{"compound": "Mo2SSe2Te", "system": "Sb substituting for Te in a sheet, 25% Sb", "method": "N12-SX", "remark": "doubtful", "electron affinity (EA) [eV]": 4.8}